DFT results

aqueous cleavage of the Si-Si bond of SiF-Si at a corner of a ten-atom cage cut from silicon and capped with H, as on a (111) face (a cluster model of silicon) by acid hydrolysis with H3O⁺, 3 additional explicit water molecules, 1 M etchant, associative mechanism
functional: ωB97M-V/SMD//B3LYP-D4
remark: this method missed its lab check; rough, as its top isn't a saddle; a lower path may exist; probably too high, as the hydronium must stay beside the bond
effective activation Gibbs energy at 25 °C (maximum rise above the lowest preceding minimum, reactants included): 165.0 kJ mol⁻¹
log10 of the Eyring rate constant per bond (s⁻¹) at 25 °C and 1 M etchant: -16.1
decimal logarithm of the second-order Eyring rate coefficient per bond in dm³ mol⁻¹ s⁻¹ at 25 °C and infinite dilution: -16.1

CH3C(O)CHCHCHCH* on Pt(111)
functional: rev-vdW-DF2
remark: this method missed its lab check
formation energy w.r.t. CH4(g) + H2O(g) + H2(g): 5.32 eV

Ge (Fd-3m) doped with 0.781 at.% substitutional V (3.4×10²⁰ cm⁻³), periodic charge-neutral doping, pristine r2SCAN lattice constants, SOC not included, using the L-valley conduction band edge
functional: LAK on r2SCAN geometries
remark: not checked against measurements
Fermi level position below the VBM in a rigid-band model of the undoped host with the same number of holes: 0.209 eV
rigid-band density of states at the Fermi level of the undoped host at the same hole concentration: 2.6e+21 per eV per cm³

amorphous indium zinc oxide with an atomic In:Zn ratio of 1:5, In atom (bonded to 5 O; 3.59 Å from the defect) at an O vacancy (charge 0; the missing O was bonded to 4 Zn; nearest metals Zn at 1.6 Å, Zn at 1.7 Å, Zn at 1.8 Å, Zn at 2.0 Å and Zn at 3.4 Å)
functional: LAK on r2SCAN geometries
remark: such values missed their lab check, which had only other elements; a learned potential made the glass
¹¹⁵In NMR quadrupolar coupling parameter C_Q: -152 MHz

gas-phase abstraction Cu(P(CH3)3)(acac) + H → Cu(P(CH2)(CH3)2)(acac) + H2, acac: acetylacetonate
functional: transition-state theory with Eckart tunneling on r2SCAN-D4//ωB97X-D3(BJ)
remark: not checked against measurements
base-10 logarithm of the limiting high-pressure rate constant k∞ in cm³ molecule⁻¹ s⁻¹ at 100 °C: -10.8
base-10 logarithm of the limiting high-pressure rate constant k∞ in cm³ molecule⁻¹ s⁻¹ at 200 °C: -10.7
base-10 logarithm of the limiting high-pressure rate constant k∞ in cm³ molecule⁻¹ s⁻¹ at 300 °C: -10.6
base-10 logarithm of the limiting high-pressure rate constant k∞ in cm³ molecule⁻¹ s⁻¹ at 400 °C: -10.6

hydroxylated β-Ga2O3(010) at a terminal OH coverage of 5.8 nm⁻² and a bridging OH coverage of 5.8 nm⁻², surface O atom (bonded to H and Ga, and to Ti of the adsorbate; 0.4 Å below the adsorbate-free surface's top heavy atom; one of 2 alike) beside the adsorbed product of the step O-H* + Ti(OiPr)4 → O-Ti(OiPr)3* + iPrOH, surface coverage 0.73 nm⁻²
functional: r2SCAN+rVV10
remark: the product may have lower forms
O–H bond length: 0.96 Å
O–Ga bond length: 1.92 Å
d(O–Ti_ads): 2.18 Å

HZO (HfZrO4) [Pc, no. 7], substitutional zinc on the hafnium site, polar orthorhombic phase, Hf and Zr in alternate (001) planes, charge -1, spin 1/2, about C1 symmetry, nucleus: O with 2 Hf at 2.02 to 2.22 Å and 1 Zr at 2.17 Å, 2.59 Å from the atom with the most spin
functional: hybrid DFT (HSE06)
remark: this charge is never the stable one
¹⁷O Fermi contact term: -14.1 MHz
¹⁷O anisotropic hfi parameter (A∥ − a)/2: -12.7 MHz
oxygen-17 quadrupole coupling constant (QCC): 1.85 MHz
EFG asymmetry parameter η: 0.73
net unpaired spin inside the atomic Voronoi polyhedron: 0.072 electrons
s-orbital spin population in the atom's PAW sphere: 0.002 electrons

Nb on Pd's site in free-standing monolayer PdSe2 (pentagonal)
functional: r2SCAN+rVV10
remark: the same atoms are lower as another defect; such values missed their lab check
(0/-) CTL above the VBM: 1.39 eV
(0/-) CTL below the CBM: 0.22 eV
Fermi-level position of the 0/-1 charge-state transition, with the vacuum level as zero: -4.22 eV
(-/2-) CTL above the VBM: 2.57 eV
(-/2-) CTL below the CBM: -0.96 eV
Fermi-level position of the -1/-2 charge-state transition, with the vacuum level as zero: -3.04 eV

amorphous gallium zinc oxide with an atomic Ga:Zn ratio of 1:1, O atom (neighbours Ga at 1.90 Å (which has 4 O), Ga at 1.97 Å (5 O), Zn at 2.01 Å (4 O), Zn at 2.12 Å (5 O)), quenched sample #2, defects: none, rearranged to lower energy, broadening: 1 eV, energy calibration: measured ZnO peak
functional: r2SCAN with half a core hole
remark: not checked against measurements; a learned potential made the glass
peak absorption cross section at the oxygen K edge (1st peak out of 3): 1.23 Mb
O K-edge absorption cross section at the 2nd of 3 peaks: 1.39 Mb
oxygen K-edge X-ray absorption cross section at peak 3 of 3: 0.52 Mb

elementary step Si3H8(ads) + Br(ads) → SiH3SiH2SiH2(ads) + HBr(ads) on Si-terminated TaSi2(10-12) at a precoverage of 7.9 Br nm⁻², cell cross-section 1.53 nm^2
functional: rev-vdW-DF2
remark: not checked against measurements; the surface itself rearranges; an adsorbed state may be short-lived; it may split as it lands; the layer rearranges into a higher form than its reference, and a lower one may exist; the layer has a lower arrangement that the search missed; may include a further rebuilding of the surface
reaction energy E_rxn, non-interacting separate adsorbates: 0.01 eV

diffusion of the pair of substitutional P and a vacancy on Si sites in bulk C54 TiSi2
functional: DFT (r2SCAN)
remark: this method missed its lab check
migration energy (Em): 0.61 eV

hafnium oxide (HfO2) [Pca2_1, no. 29], complex formed by substitutional nitrogen on the oxygen site and substitutional scandium on the hafnium site, charge +1, spin 1/2, on the O site with 3 Hf at a mean 2.10 Å, about C1 symmetry, nucleus: Hf with 7 O at 2.05 to 2.41 Å, 3.22 Å from the atom with the most spin
functional: PBEsol on HSE06 geometries
remark: the electron may be partly the host's own
net unpaired spin inside the atomic Voronoi polyhedron: 0.010 electrons

CH3CH(CH3)OH(ads) → CH3CH(CH2)OH(ads) + H(ads) on Ru(0001) with 1.3 nm⁻² of preadsorbed 1,5-cyclooctadiene, 1.59 nm² cell, cod: 1,5-cyclooctadiene
functional: RPBE//rev-vdW-DF2
remark: the reactant is unbound in this method, so this means little
activation energy from the adsorbed reactant: 1.13 eV

BN [F-43m], Be on B's site next to S on N's site, charge 0, atom: B with 3 N at 1.54 Å and 1 S at 1.77 Å, 1.8 Å from the defect
functional: r2SCAN ΔSCF
remark: such values missed their lab check, which had only other elements
B 1s core-level shift (CLS) referenced to the ideal bulk crystal: -0.21 eV
initial-state component of the boron 1s XPS chemical shift, referenced to the defect-free host: -0.02 eV
final-state contribution to the B 1s core-level shift relative to the perfect crystal: -0.19 eV

4H-silicon carbide, complex formed by substitutional chlorine on the carbon site and substitutional titanium on the silicon site, 4H polytype, charge +1, spin 1, on the quasi-cubic site of C and the quasi-cubic site of Si, about Cs symmetry, nucleus: Si with 3 C at 1.83 to 1.84 Å and 2 Si at 2.61 to 2.62 Å, 4.14 Å from the atom with the most spin
functional: hybrid DFT (HSE06)
remark: the ground state is unsure
net unpaired spin inside the atomic Voronoi polyhedron: 0.361 electrons
s-orbital spin population in the atom's PAW sphere: 0.017 electrons
net p-electron spin within the atom's projector augmented-wave sphere: 0.157 electrons
d-orbital spin population in the atom's PAW sphere: 0.011 electrons

hydroxylated (101) face of α-cristobalite SiO2 with 4.9 OH nm⁻² present as single silanols, band of the antisymmetric Si-O stretch of O bonded to two Si (one mode per cell) at the reacting site before the step O-SiMe3* + WF6 → O-WF5* + SiMe3F (earlier: SiMe3(NMe2) binds at O-H and loses NMe2 as HNMe2), supercell cross-section 1.6 nm²
functional: rev-vdW-DF2
remark: such values missed their lab check in r2SCAN+rVV10
harmonic normal-mode frequency: 1043 cm-1